Computed values

When orthorhombic RuCuO4 [Pnc2, #30] is calculated with PBEsol+U (remark: doubtful: a missing or small moment may come from starting with too little spin, or none), the electronic DOS in a window of about ±0.4 eV centered on the Fermi energy is 0.510 states/eV per atom.